Task: estimate the r²SCAN result for Ge3O9RbTa in No. 188.
Answer: rate of change of the band gap with pressure 60.5 meV/GPa, calculated ∂Eg/∂(ln V) -4.25 eV, calculated hydrostatic deformation potential of the lowest direct gap (dE/d ln V) -4.65 eV and bulk modulus 70.3 GPa

Task: estimate the r²SCAN result for Ba2O6PrRu in No. 225.
Answer: O 2p orbital occupancy per atom 5.0 and occupied O 2p band center relative to the valence band maximum -2.44 eV

Q: What does r²SCAN+U give for F6LiMo in No. 12?
A: The magnetic moment at the Mo site is 0.53 μ_B.

Task: estimate the r²SCAN shifted to the HSE06 gap result for BaCINO in No. 62.
Answer: index of refraction for a-polarized light (589 nm) 1.84, refractive index nb at 589 nm 1.84 and refractive index along the c axis at 589 nm 2.01